crystal, symmetry, system, method, density of states within about 0.2 eV of the Fermi level [states/eV per atom]
Ti2PdN, "P63/mmc, #194", "(11-20)-oriented surface, film thickness 5.9 Å", DFT (PBEsol), 1.036